We ran HSE on monoclinic bismuth orthotantalate(010) surface [Cm] (t_film = 5.9 Å) and found that its calculated band gap is 4.3 eV. In experiments on bulk BiTaO4 (phase not stated), the band gap is 2.6 eV. We ran HISS on a two-dimensional structure of orthorhombic GeSSe [Pmm2] (3L) and found that its calculated band gap is 1.0 eV. We ran MACE-MPA-0 (machine-learned potential) on monoclinic AgGaSTe [Cc] (remark: without LO-TO splitting) and found that its highest zone-center phonon is 297 cm-1. We ran PBEsol+DMFT on Cu substituting for Co in Mn2CoAl [F-43m] (25% Cu) and found that its largest lasting moment of a d shell in the paramagnet is 3.335 μB and its largest instantaneous moment of a d shell is 3.545 μB. When a neutral Fe antisite on the B site (site 1 of 2) in triclinic iron(II) pyroborate [P-1] (36-site supercell, all Δμ = 0 relative to the elemental phases) is calculated with DFT-LDA (remark: doubtful: it includes the strain energy of another functional's geometry), the formation energy is 4.8 eV. We ran MACE-MPA-0 (machine-learned potential) on tetragonal Ba4SbBiO(100) surface [I4mm] (t_film = 13.0 Å) and found that its surface energy is 0.4 J/m2. We ran GGA-PBEsol on tetragonal Cs2SbOF5 [I4mm] and found that its volume is 22 Å³/atom. When tetragonal Ti2PtSi2(100) surface [P4/mbm] (t_film = 9.3 Å) is calculated with WC (remark: doubtful: it includes the strain energy of another functional's geometry), the surface energy is 2.3 J/m2. We ran HSE on a neutral P-on-Ga antisite in GaAlPSb [P-4m2] (32-atom cell) and found that its calculated gap between filled and empty levels is 0.000 eV. We ran rVV10 on a neutral W antisite on the Ta site (site 2 of 2) in orthorhombic Ta2NbWS8 [Pmm2] (24 atoms per supercell) and found that its density of states within about 0.4 eV of the Fermi level is 0.544 states/eV per atom. We ran PET-OMAD-S (machine-learned potential) on Sb-site As (3-fold site) in hexagonal potassium vanadium antimonide [P6/mmm] (1 of 15 replaced) and found that its substitution energy is -0.2 eV. When orthorhombic TiTa6W5(001) surface [Immm] (t_film = 6.8 Å) is calculated with r²SCAN, the density of states within about 0.2 eV of the Fermi level is 1.018 states/eV per atom. When monoclinic AgCuS6 [C2/m] is calculated with TM, the density of states within about 0.2 eV of the Fermi level is 0.345 states/eV per atom. When Sc-site Bi (site 2 of 2) in monoclinic Sc6SiSe3S2 [C2/m] (1 of 18 replaced) is calculated with vdW-DF2, the density of states within about 0.4 eV of the Fermi level is 0.496 states/eV per atom. When tetragonal BaPt4Al4 [I4/m] is calculated with PET-MAD-S 1.6 (machine-learned potential), the formation energy is -1.1 eV/atom. When the (001) surface of Ti2W2C3 [C2/m] (10.3 Å film) is calculated with SOGGA (remark: doubtful: it includes the strain energy of another functional's geometry), the surface energy is 3.1 J/m2.